Simulation summary

Calculations on a sheet of SbTaC2 with rev-vdW-DF2 (remark: doubtful) yield an electron affinity of 5.11 eV.
Calculations on a sheet of GeSb2Se4 with HSEsol (remark: doubtful) yield an electron affinity of 4.81 eV.
With HSE06, we obtain for a sheet of BN (+1.5% biaxial strain in its plane) an electron affinity of 1.01 eV.
Calculations on a two-dimensional (2D) nanosheet of ZrAsBr (+2.4% uniaxial strain in its plane, at right angles to a shortest lattice vector) with LDA (remark: doubtful) yield an electron affinity of 3.78 eV.
With PBEsol, we obtain for a sheet of GaTe (+4% uniaxial strain in its plane, at right angles to a shortest lattice vector, other dimensions held) an electron affinity of 3.65 eV.
With HSE06, we obtain for a sheet of InSbSe2Te (remark: doubtful) an electron affinity of 4.48 eV.
Calculations on a two-dimensional (2D) nanosheet of H2MnO2 (+1% biaxial strain in its plane) with PBEsol yield an electron affinity of 1.64 eV.
With HSE06@PBE, we obtain for a two-dimensional (2D) nanosheet of BiSb3Se6 (+2.25% biaxial strain in its plane) an electron affinity of 5.01 eV.
Calculations on a two-dimensional (2D) nanosheet of ordered Mo0.75W0.25S2 with HSE06@PBE yield an electron affinity of 3.84 eV.
Calculations on a two-dimensional (2D) nanosheet of In4Te2SeS (-0.75% uniaxial strain along a shortest lattice vector) with r²SCAN+rVV10 (remark: doubtful) yield an electron affinity of 4.21 eV.
Calculations on a two-dimensional (2D) nanosheet of AgInI2 (+1.6% uniaxial strain along a shortest lattice vector, other dimensions held) with PBE yield an electron affinity of 3.45 eV.
Calculations on a two-dimensional (2D) nanosheet of InS (indium monosulfide) (on the lattice of InSe) with PBEsol yield an electron affinity of 4.92 eV.